DFT results

## YbUB₂O₆ (R3̄)
r2SCAN+U results
ε_1 at 633 nm: 3.7
absorptive part ε_2 of the complex permittivity for 633 nm light: 0.04